Calculated properties

- Ru5ZnSi4 in P4/mmm: r2SCAN meta-GGA Ru-4d N(EF) per eV per Ru atom 0.44, Zn-3d N(EF) per eV per Zn atom 0.028, Si-3p N(EF) per eV per Si atom 0.093
- K2PuTa2O7 in I4/mmm, tetragonal: r2SCAN+U net magnetization 0.0 μ_B/atom
- Ba2AgAu3Sb4 in P-4m2, tetragonal: r2SCAN+rVV10 enthalpy of formation -0.7 eV/atom
- Na2AcTcN4 in Pmn21: r2SCAN meta-GGA zz component of the Tc electric-field-gradient tensor in its principal axis system 4.92 ×10²¹ V/m², EFG asymmetry parameter η at the Tc site 0.66, Tc NQCC (absolute value) 15.3 MHz, max. NQR freq. (Tc) 2.46 MHz
- Ba2Se3 in Cmc21: r2SCAN+rVV10 enthalpy of formation -1.9 eV/atom
- LiCeCuP2 in P3m1, trigonal: r2SCAN meta-GGA mean Bader atomic volume of lithium 3.2 Å³, mean Bader atomic volume of cerium 19.1 Å³, mean Bader atomic volume of copper 15.3 Å³, mean Bader atomic volume of phosphorus 26.5 Å³
- Hf4N3S in P63/mmc: r2SCAN meta-GGA occupation n_5d per Hf atom 2.6, hafnium 5d band centre (filled states only, Fermi level at zero) -4.50 eV, occupation n_2p per N atom 4.1, nitrogen 2p band centre (filled states only, Fermi level at zero) -6.13 eV, occupation n_3p per S atom 4.5, sulfur 3p band centre (filled states only, Fermi level at zero) -6.15 eV
- Zr3Ru4Zn in R-3m, rhombohedral: r2SCAN meta-GGA (remark: metallic, and in good metals electrons carry most of the heat) K/μ 2.38, longitudinal sound velocity vL 5.63 km s⁻¹, sound velocity vT (shear mode) 2.92 km s⁻¹, mean sound velocity vm 3.27 km s⁻¹, Debye characteristic temperature 384 K, minimum lattice thermal conductivity 0.99 W/m·K
- ZrInBi in P4/nmm, tetragonal: r2SCAN+rVV10 second-order elastic constant C11 117 GPa, second-order elastic constant C12 52.6 GPa, second-order elastic constant C13 27.1 GPa, second-order elastic constant C33 106 GPa, second-order elastic constant C44 24.6 GPa, second-order elastic constant C66 74.1 GPa
- La2RhPdP2O2 in P-4m2, tetragonal: r2SCAN meta-GGA zz component of the P electric-field-gradient tensor in its principal axis system 1.15 ×10²¹ V/m², EFG asymmetry parameter η at the P site 0.91
- Hf6NiRh5 in Immm, orthorhombic: r2SCAN meta-GGA unscreened plasma frequency 4.57 eV, vF,rms 4.61 ×10⁵ m/s, ρλ 11.4 ×10⁻¹⁶ Ω m², smallest principal plasma frequency 3.76 eV, maximum plasma frequency 5.84 eV, ρλ product along the best axis 7.06 ×10⁻¹⁶ Ω m²
- Cs2RbNdF6 in P21/c, monoclinic: r2SCAN shifted to the HSE06 gap (remark: 4f levels left out) direct absorption onset at α = 1 μm⁻¹ 8.45 eV, calculated absorption edge offset above Eg 0.14 eV, direct absorption onset at α = 10 μm⁻¹ 9.52 eV, α_dir(589 nm) 0.00 per μm, ideal solar cell efficiency η (thickness L = 0.5 μm, direct absorption) 0.0 %
- CaSc2Au3 in P4/mmm, tetragonal: r2SCAN meta-GGA Re(ε) at 633 nm -4.2, ε″(633 nm) 6.0
- C8H18N10S2 in P-1, triclinic: r2SCAN+rVV10 average C Bader charge 0.21 e, average H Bader charge 0.11 e, average N Bader charge -0.46 e, average S Bader charge 0.41 e
- TiMnCo4 in F-43m: r2SCAN meta-GGA magnetization 1.46 T, spin polarization P at the Fermi energy -58 %
- Ca2CuZn3 in Fmmm: r2SCAN meta-GGA mean Bader atomic volume of calcium 14.6 Å³, mean Bader atomic volume of copper 23.9 Å³, mean Bader atomic volume of zinc 24.6 Å³